Simulation summary

| compound | symmetry | method | remark | result |
|---|---|---|---|---|
| tetragonal ordered Sr$_{0.5}$Ca$_{0.5}$RuO$_3$ | P4/mmm | r2SCAN meta-GGA | - | formation energy -2.0 eV/atom |
| tetragonal TiPt$_2$Al | P4/mmm | HSE06 hybrid DFT | - | density of states within about 0.2 eV of the Fermi level 0.357 states/eV per atom; mean Fermi velocity 5.448 10⁵ m/s |
| tetragonal CuIn$_2$AsSe$_2$ | I-4m2 | PBEsol0 | - | calculated smallest direct gap 1.087 eV |
| orthorhombic Ir$_4$Ni$_5$Pt | Amm2 | r2SCAN meta-GGA | doubtful | volume 13 Å³/atom |